Simulation summary

Crystal & Symmetry & Theory & Bulk elastic modulus [GPa] \\
\hline
LiScSi & F-43m & r2SCAN & 57 \\
orthorhombic Ti2NbV intermetallic & Imm2, no. 44 & r2SCAN & 121 \\